RbBaVO$_3$ (Cmce, #64)
functional: PBE+U
formation energy: -2.46 eV atom⁻¹

PbBF$_4$I (F-43m, #216)
functional: PBE
formation energy: -2.20 eV atom⁻¹